Calculated properties

| Formula | Theory | Remark | Enthalpy of the singlet transition state for step 1 of 2 relative to the separated reactants at 298 K [kJ/mol] |
|---|---|---|---|
| gas-phase ligand exchange Ru(CH3)Cp(CO)2 + AlH3 → RuH(CH3)(CO)2 + AlH2Cp | PW6B95-D3(BJ)//ωB97X-D3(BJ) | not checked against measurements | 36.7 |